First-principles data

Q: What does r²SCAN+DMFT at 600 K, paramagnetic give for Ba4 Nb4 O11 (P4/mmm)?
A: The mass enhancement by DMFT is 1.20, the largest instantaneous local moment along one axis by DMFT is 1.57 μB, the paramagnet's largest lasting local moment along one axis by DMFT is 0.20 μB and the paramagnet's gap by DMFT is 0.0 eV.

Task: estimate the DFT (r2SCAN) result for Ba6AuScHf4O18 (Immm).
Answer: density 7.99 g/cm³, energy above competing phases 9 meV/atom and cohesive energy 6.41 eV/atom

Q: What does DFT (r2SCAN) give for Mn1 O2 Ru3 Zr8 (R-3m)?
A: The bulk modulus is 165 GPa.

Task: estimate the DFT (r2SCAN) result for Mn2 O6 Ti1 (Pc).
Answer: density 4.95 g/cm³, energy above competing phases 26 meV/atom and cohesive energy 5.55 eV/atom